First-principles data

We ran HSE06-D3(BJ)//r²SCAN+rVV10 on AsH3 adsorbed on non-crystalline Si3N4 with 4.3 surface NH2 and 4.3 surface NH per square nanometer (surface cell area 1.16 nm²) (remark: not checked against measurements; one patch of a glass that a learned potential made; the slab has a lower form) and found that its molecular adsorption energy, E(surface + molecule) − E(surface) − E(molecule) is -0.51 eV.
When HfCl4 adsorbed on a full inhibitor layer of 1,2,4-triazole (bound by triazole → C2H3N3*; 2.7 per nm²) on W (110), bare (surface cell area 1.48 nm²) is calculated with r²SCAN+rVV10 (remark: not checked against measurements), the molecular adsorption energy, E(surface + molecule) − E(surface) − E(molecule) is -1.66 eV.
We ran RPBE//r²SCAN+rVV10 on H2 adsorbed on a full inhibitor layer of 1,3-dimethylimidazol-2-ylidene (bound by IMe → C5H7N2* + ½ H2; 2.6 per nm²) on Mo (110), bare (surface cell area 1.54 nm²) (remark: r2SCAN+rVV10 missed its lab check on layers' densities and losses) and found that its molecular adsorption energy, E(surface + molecule) − E(surface) − E(molecule) is 0.03 eV.
When HfCl4 adsorbed on a full inhibitor layer of pyridine (bound by pyridine → pyridine*; 2.5 per nm²) on Ru (0001), bare (surface cell area 1.57 nm²) is calculated with r²SCAN+rVV10 (remark: not checked against measurements; the inhibitors move aside, over an unknown barrier), the molecular adsorption energy, E(surface + molecule) − E(surface) − E(molecule) is -1.42 eV.
We ran rev-vdW-DF2//r²SCAN+rVV10 on MoF6 adsorbed on a full inhibitor layer of bis(dimethylamino)dimethylsilane (bound by SiMe2(NMe2)2 + H* → SiC4H12N* + C2H7N; 1.8 per nm²), less one molecule per cell, on amorphous Al2O3 with 7.2 OH/nm² (surface cell area 1.11 nm²) (remark: not checked against measurements; includes a rearrangement of the surface; one patch of a glass that a learned potential made; the slab has a lower form) and found that its molecular adsorption energy, E(surface + molecule) − E(surface) − E(molecule) is -0.85 eV.
When tetrakis(tert-butoxo)hafnium adsorbed on a full inhibitor layer of ethanol (bound by EtOH + OH* → C2H5O* + H2O; 5.9 per nm²) on amorphous HfO2 with 6.7 OH/nm² (surface cell area 1.19 nm²) is calculated with rev-vdW-DF2//r²SCAN+rVV10 (remark: not checked against measurements; crowded by its periodic images; one patch of a glass that a learned potential made), the molecular adsorption energy, E(surface + molecule) − E(surface) − E(molecule) is -0.92 eV.
When tetrakis(dimethylamido)hafnium adsorbed on a full inhibitor layer of acetic acid (bound by AcOH + OH* → C2H3O2* + H2O; 0.7 per nm²) on methylated amorphous SiO2 (a model of SiOCH), with 2.8 Si-CH3 and 1.4 OH per nm² (1.45 nm² cell) is calculated with ωB97M-V//r²SCAN+rVV10 (remark: not checked against measurements; one patch of a glass that a learned potential made; the slab may have a lower form), the molecular adsorption energy, E(surface + molecule) − E(surface) − E(molecule) is -0.90 eV.
When MoO2Cl2 adsorbed on a full inhibitor layer of (dimethylamino)trimethylsilane (bound by SiMe3(NMe2) → SiC5H14N* + ½ H2; 1.8 per nm²) on Pt (111), bare (surface cell area 1.67 nm²) is calculated with rev-vdW-DF2//r²SCAN+rVV10 (remark: not checked against measurements), the molecular adsorption energy, E(surface + molecule) − E(surface) − E(molecule) is -0.53 eV.